First-principles data

tetragonal tungsten disilicide, -1.5% biaxial strain in the (001) plane by GGA-PBEsol → lattice parameter a 3.156 Å, c-axis length 7.867 Å, ρ_calc 10.17 g/cm3, mean nearest-neighbour (NN) spacing 2.586 Å, minimum distance from W to its nearest neighbors 2.586 Å, maximum first-shell bond length around tungsten 2.627 Å [experiment: unstrained WSi2 (C11b, I4/mmm): a = 3.2, c = 7.81 Å; unstrained WSi2 (I4/mmm): density = 9.8 g/cm³]
monoclinic RuNiCu2 [Cm], -1% biaxial strain in the (100) plane by GGA-PBE → N(E) within ~0.2 eV of EF 1.198 states/eV per atom, average band velocity magnitude at EF 2.101 10⁵ m/s, near-EF spin polarization -21.30 %, maximum local spin moment 0.248 Bohr magnetons, strain energy per atom 2.973 meV/atom, mean in-plane normal stress in the tension-positive convention -3.819 GPa
Eu2Sn3Ge4 [Cmce] by PBE+U → magnetic moment 1.6 Bohr magnetons per atom
tetragonal Ti4Nb3Al9 [P4/mmm], -1% biaxial strain in the (001) plane by PET-OMAD-S (machine-learned potential) → volume 16 Å3/atom
cubic tungsten trioxide by GGA-PBE → compression modulus 234 GPa [experiment: WO3 (P21/c): bulk modulus = 27 GPa]
tetragonal ordered Ga0.25Al0.75Sb [P-4m2] by DFT-LDA → volume 29 Å3/atom
monoclinic In4PO4I [C2/m], +3% uniaxial strain along [100] by r²SCAN → computed bandgap energy 0.0 eV
rhombohedral Ge2Sc2Te5 [R3m] by rev-vdW-DF2 → volume 29 Å3/atom
rhombohedral ordered Sn0.25Si0.75 [R-3m] by GGA-PBEsol (remark: without LO-TO splitting) → highest-frequency Γ mode without LO–TO splitting 503 1/cm
tetragonal PbSnSeTe [P4/mmm], +3.6% shear strain between [110] and [001] by GGA-PBEsol → mean nearest-neighbour (NN) spacing 3.100 Å, minimum distance from Sn to its nearest neighbors 3.100 Å, maximum first-shell bond length around tin 3.116 Å
VWN2 [Amm2], +1.5% uniaxial strain along [001] by GGA-PBEsol → N(E) within ~0.2 eV of EF 0.492 states/eV per atom, strain energy per atom 3.898 meV/atom, uniaxial stress (tension positive) 9.109 GPa
vacancy-ordered double perovskite Cs2SnCl6 [Fm-3m] by r2SCAN+SOC → compression modulus 12 GPa